{"compound": "Au4TiMg", "space_group": "No. 65", "method": "GGA-PBEsol", "θD^el [K]": 235.5}
{"compound": "CoIr2Nb", "space_group": "No. 40", "system": "on the lattice of WIr2Co", "method": "r²SCAN", "θD^el [K]": 462.6}
{"compound": "Cd6S2Se3Te", "space_group": "Cm", "method": "LDA", "θD^el [K]": 189.4}
{"compound": "Mg3Ni6V2Ta", "space_group": "No. 65", "method": "GGA-PBEsol", "θD^el [K]": 397.7}
{"compound": "PdBa2Se", "space_group": "No. 166", "method": "r²SCAN", "θD^el [K]": 186.2}
{"compound": "La3CaSe4", "space_group": "No. 65", "method": "r²SCAN", "θD^el [K]": 273.1}
{"compound": "WMoC2", "space_group": "No. 187", "method": "GGA-PBEsol", "θD^el [K]": 719.4}
{"compound": "Zr2O", "space_group": "No. 164", "method": "vdW-DF-cx", "θD^el [K]": 477.5}
{"compound": "Y4AsN2Se", "space_group": "P2/m", "method": "r²SCAN", "θD^el [K]": 440.2}
{"compound": "Mg2PSb3", "space_group": "No. 36", "method": "GAM", "θD^el [K]": 204.3}
{"compound": "Ba2SH2", "space_group": "No. 139", "method": "GGA-PBEsol", "θD^el [K]": 235.6}
{"compound": "CoV4", "space_group": "No. 69", "system": "at 12 GPa", "method": "r²SCAN", "θD^el [K]": 346.0}
{"compound": "CoTi2Sb", "space_group": "No. 11", "system": "on the lattice of Zr2CoSb", "method": "r²SCAN", "θD^el [K]": 299.9}
{"compound": "MgTaCo2", "space_group": "Fm-3m", "system": "on the lattice of MgZrCo2", "method": "r²SCAN", "θD^el [K]": 407.2}
{"compound": "VAg2LiS3Se", "space_group": "No. 8", "method": "r²SCAN", "θD^el [K]": 167.0}
{"compound": "SnCdTe2", "space_group": "No. 123", "method": "LDA", "θD^el [K]": 214.0}